DFT results

At the GGA-PBEsol level, tetragonal PdUSb2 (P4/nmm) (+3% (001) biaxial strain) shows a strain perpendicular to the (001) plane of -3.129 %.
According to GGA-PBEsol, AgCo4 (I4/m) (-3% biaxial strain in the (001) plane) has a strain perpendicular to the (001) plane of 3.967 %.
At the GGA-PBEsol level, tetragonal manganese(II) nitride (I4/mmm) (-1% (001) biaxial strain) (remark: not the ground state) shows a strain perpendicular to the (001) plane of 0.686 %.
According to GGA-PBEsol, FeSn4 (P4/mcc) (+0.5% biaxial strain in the (001) plane) has a strain perpendicular to the (001) plane of -0.399 %.
According to HSE06+D3, monoclinic SbSe2 (C2/m) (+1% (001) biaxial strain) has a strain perpendicular to the (001) plane of -1.189 %.
According to HSE06, tetragonal Zn3Cd2Se5 (I-4m2) (+3.6% (001) biaxial strain) has a strain perpendicular to the (001) plane of -4.550 %.
At the r²SCAN level, tetragonal Cu2YO4 (I41/a) (+1.5% (001) biaxial strain) shows a strain perpendicular to the (001) plane of -0.868 %.
At the r²SCAN level, tetragonal AlPt2Ti (P4/mmm) (-1% (001) biaxial strain) shows a strain perpendicular to the (001) plane of 1.346 %.
According to r²SCAN, tetragonal Cu3Ni4 (I4/mmm) (-1.5% (001) biaxial strain) has a strain perpendicular to the (001) plane of 1.926 %.
At the HSE06 level, tetragonal silver tetrathiophosphate (I-42m) (-2% (001) biaxial strain) shows a strain perpendicular to the (001) plane of 2.789 %.
At the GGA-PBEsol level, FeIr4In3 (P4/mmm) (-1.2% biaxial strain in the (001) plane) shows a strain perpendicular to the (001) plane of 1.648 %.
At the r²SCAN level, Sc4ZrAg (P4/mmm) (+0.8% biaxial strain in the (001) plane) shows a strain perpendicular to the (001) plane of -0.930 %.